{"compound": "MgY2", "space_group": "P4/mmm", "system": "(110) surface, 5.2 Å film", "method": "PET-MAD-S 1.6 (machine-learned potential)", "surface energy [J/m2]": 0.93}
{"compound": "Cr1 K1 O2", "space_group": "P63/mmc", "system": "(11-20) slab, 6.1 Å slab", "method": "HSE", "remark": "not the ground state", "surface energy [J/m2]": 1.01}
{"compound": "PtTe", "space_group": "P63/mmc", "system": "(10-10) surface, 14.6 Å film", "method": "r²SCAN", "surface energy [J/m2]": 0.40}
{"compound": "Al1 Au4 Mg2 Sr1", "space_group": "R-3m", "system": "(10-10) slab, 5.2 Å slab", "method": "GGA-PBEsol", "surface energy [J/m2]": 0.92}
{"compound": "Ga1 N4 P1 Zn2", "space_group": "I-4", "system": "(100) slab, 8.9 Å slab", "method": "HSEsol", "remark": "doubtful: it includes the strain energy of another functional's geometry", "surface energy [J/m2]": 3.08}
{"compound": "Al1 Ba1 Cu2", "space_group": "P63/mmc", "system": "(10-10) slab, 11.1 Å slab", "method": "HSE", "remark": "doubtful: it includes the strain energy of another functional's geometry", "surface energy [J/m2]": 0.96}
{"compound": "Rh4 Sc3 Zn1", "space_group": "R-3m", "system": "(10-10) slab, 6.4 Å slab", "method": "r2SCAN+SOC", "remark": "doubtful: it includes the strain energy of another functional's geometry", "surface energy [J/m2]": 2.01}
{"compound": "Si3 Ta1 Ti2", "space_group": "P2/m", "system": "(100) slab, 8.4 Å slab", "method": "GGA-PBEsol", "surface energy [J/m2]": 2.02}
{"compound": "NdY3S6", "space_group": "P21/m", "system": "(010) surface, 3.9 Å film", "method": "MACE-MPA-0 (machine-learned potential)", "surface energy [J/m2]": 0.43}
{"compound": "Al5 Co4 Cu1", "space_group": "P4/mmm", "system": "(110) slab, 8.0 Å slab", "method": "r²SCAN", "surface energy [J/m2]": 2.20}
{"compound": "Al1 Ga2 La1 Pt1", "space_group": "Imm2", "system": "(100) slab, 8.5 Å slab", "method": "HSE", "remark": "doubtful: it includes the strain energy of another functional's geometry", "surface energy [J/m2]": 1.32}
{"compound": "TaNb4Ge3", "space_group": "I4/mcm", "system": "(101) surface, 9.1 Å film", "method": "GGA-PBEsol", "surface energy [J/m2]": 2.11}
{"compound": "As1 Ga3 N1 P1", "space_group": "Imm2", "system": "(100) slab, 5.5 Å slab", "method": "GGA-PBEsol", "surface energy [J/m2]": 0.85}
{"compound": "Al2 Ga3 Y1", "space_group": "P-3m1", "system": "(10-10) slab, 3.9 Å slab", "method": "r2SCAN+SOC", "remark": "doubtful: it includes the strain energy of another functional's geometry", "surface energy [J/m2]": 1.10}
{"compound": "As1 Pt1 Sb1", "space_group": "P213", "system": "(001) slab, 6.2 Å slab", "method": "GGA-PBEsol", "surface energy [J/m2]": 0.98}
{"compound": "Fe2 Sn13", "space_group": "P-1", "system": "(001) slab, 15.7 Å slab", "method": "HSE", "remark": "doubtful: it includes the strain energy of another functional's geometry", "surface energy [J/m2]": 0.61}